DFT results

With PET-OMAD-S (machine-learned potential), we obtain for trigonal Al2Ge2La in P-3m1 a formation energy per atom of -0.49 eV/atom.

With GGA-PBEsol, we obtain for trigonal Mo2O9W in P-3m1 a formation energy per atom of -1.99 eV/atom.

Calculations on the (100) surface of PNbS4 in I-4 (14.1 Å film) with GGA-PBE (remark: doubtful: the cells may differ in a second way, such as a distortion that only some of them made, so their differences needn't come from the stated change) yield a calculated energy band gap of 0.00 eV.

Calculations on a zirconium-on-hafnium substitution (next to 2 C and 4 N) in orthorhombic CHf4N3 in Cmmm (25% Zr-doped) with GGA-PBEsol yield an average DOS within approximately ±0.4 eV of the Fermi level of 0.261 states/eV per atom.

Calculations on the (110) surface of cubic Al2OsRh in Fm-3m (slab thickness = 16.9 Å) with r²SCAN+SOC (remark: doubtful: it includes the strain energy of another functional's geometry) yield a surface energy of 2.53 J/m2.

With GGA-PBE, we obtain for a (110)-oriented slab of InP (t ≈ 8 Å, outermost In atoms replaced with Al) a vacuum work function of 5.04 eV.

With GGA-PBEsol, we obtain for monoclinic AgAu5 in C2/m a volume of 16.9 Å³/atom.

With PET-OMat-S+D3(BJ) (machine-learned potential), we obtain for a neutral H interstitial in In7AlN8 in P-42m (32-atom cell, from the pure elements) a formation enthalpy of 0.54 eV.